Ru$_{2}$RhNiAl$_{4}$ (space group #25) by DFT-PBEsol -> D(E) averaged from about 0.4 eV below to about 0.4 eV above E$_{F}$ 0.325 states/eV per atom
HfZrN2 (space group P4/mmm) by DFT (LDA) -> D(E) averaged from about 0.4 eV below to about 0.4 eV above E$_{F}$ 0.312 states/eV per atom
MoSi2-type HfPd$_{2}$, ε$_{biaxial}$ = +2.4%, strain plane (001) by DFT-r2SCAN -> D(E) averaged from about 0.4 eV below to about 0.4 eV above E$_{F}$ 0.507 states/eV per atom
R8 Ge (space group R-3), under +2.4% of biaxial strain in the (0001) plane by LAK -> D(E) averaged from about 0.4 eV below to about 0.4 eV above E$_{F}$ 0.083 states/eV per atom
ordered ZrSi$_{1.5}$Ge$_{0.5}$ (space group #6) by DFT-PBEsol -> D(E) averaged from about 0.4 eV below to about 0.4 eV above E$_{F}$ 0.257 states/eV per atom, enthalpy of mixing ΔH$_{mix}$ from the Cmcm end members ZrGe$_{2}$ and ZrSi$_{2}$ 4.899 meV per atom
NiAs-type SnCu (space group P63/mmc) by DFT (LDA) -> D(E) averaged from about 0.4 eV below to about 0.4 eV above E$_{F}$ 0.299 states/eV per atom
La5Sb3 (space group P63/mcm) by DFT-r2SCAN -> D(E) averaged from about 0.4 eV below to about 0.4 eV above E$_{F}$ 0.938 states/eV per atom
PtPd$_{2}$Ni$_{3}$Si$_{3}$ (space group #38), Pt$_{Si}^{0}$ (next to 6 Ni, 2 Pd and 1 Pt), 36-atom simulation cell by DFT-PBEsol -> D(E) averaged from about 0.4 eV below to about 0.4 eV above E$_{F}$ 0.395 states/eV per atom
Al4CoCu2Ir (space group Cmm2), Ni at the Co position (Ni_Co), 1 in 4 by DFT-r2SCAN -> D(E) averaged from about 0.4 eV below to about 0.4 eV above E$_{F}$ 0.160 states/eV per atom
Mg$_{2}$AsH (space group #123) by SCAN -> D(E) averaged from about 0.4 eV below to about 0.4 eV above E$_{F}$ 0.043 states/eV per atom
PdAuPb$_{8}$ (space group #21) by DFT-PBEsol (remark: doubtful: the average over energy may be far from the value at the Fermi level itself, and can even change the other way) -> D(E) averaged from about 0.4 eV below to about 0.4 eV above E$_{F}$ 0.507 states/eV per atom
TiMoS$_{2}$Se$_{2}$ (space group #156), As$_{Se}$ (next to 3 Ti), sublattice concentration 1/8 by GFN1-xTB (tight binding) (remark: doubtful: it relaxed to a cell whose proportions differ from the given one's by over 8%) -> D(E) averaged from about 0.4 eV below to about 0.4 eV above E$_{F}$ 0.507 states/eV per atom
CoCu (space group #166), Al$_{Co}$, 25% Al doping by DFT-PBEsol -> D(E) averaged from about 0.4 eV below to about 0.4 eV above E$_{F}$ 0.836 states/eV per atom, spin polarisation of the electronic states near the Fermi level -62.10 %, net μ$_{spin}$ per cell 3.712 μ_B, maximum local spin moment 1.250 μ_B
Ag$_{6}$InSn (space group #123), Zn$_{Sn}$, sublattice concentration 1/4 by DFT-PBE (remark: doubtful) -> D(E) averaged from about 0.4 eV below to about 0.4 eV above E$_{F}$ 0.308 states/eV per atom
Ca$_{3}$NbO$_{4}$ (space group #221), Na$_{Ca}$, sublattice concentration 1/12 by r2SCAN+SOC -> D(E) averaged from about 0.4 eV below to about 0.4 eV above E$_{F}$ 0.388 states/eV per atom
TaCuAl10 (space group P-1), neutral C interstitial, 36-atom cell by DFT-r2SCAN -> D(E) averaged from about 0.4 eV below to about 0.4 eV above E$_{F}$ 0.379 states/eV per atom
ordered Rb$_{0.5}$K$_{0.5}$Ba$_{3}$ (space group #187) by DFT-PBE -> D(E) averaged from about 0.4 eV below to about 0.4 eV above E$_{F}$ 1.125 states/eV per atom
Cu$_{6}$AlSn (space group #25), V$_{Cu}^{0}$ (site 2 of 4), 32-atom simulation cell by DFT-PBEsol -> D(E) averaged from about 0.4 eV below to about 0.4 eV above E$_{F}$ 0.305 states/eV per atom
ThNi$_{2}$ (space group #227), Au$_{Ni}$, sublattice concentration 1/16 by vdW-DF-cx -> D(E) averaged from about 0.4 eV below to about 0.4 eV above E$_{F}$ 1.075 states/eV per atom
α′-Ag3In (space group Pm-3m), neutral Ag vacancy, 32-atom cell by DFT-PBEsol (remark: doubtful) -> D(E) averaged from about 0.4 eV below to about 0.4 eV above E$_{F}$ 0.326 states/eV per atom
HfZrTiN$_{3}$ (space group #156), V$_{N}^{0}$ (next to 3 Hf and 3 Ti), 24-atom simulation cell by DFT (LDA) -> D(E) averaged from about 0.4 eV below to about 0.4 eV above E$_{F}$ 0.385 states/eV per atom
NiAs-type PtSb (space group #194), B$_{i}^{0}$, 32-atom simulation cell by DFT-PBE -> D(E) averaged from about 0.4 eV below to about 0.4 eV above E$_{F}$ 0.464 states/eV per atom
C15 ZrV2 (space group Fd-3m) by DFT-PBE -> D(E) averaged from about 0.4 eV below to about 0.4 eV above E$_{F}$ 1.807 states/eV per atom
TaSiC$_{2}$ (space group #156) by RPBE -> D(E) averaged from about 0.4 eV below to about 0.4 eV above E$_{F}$ 0.289 states/eV per atom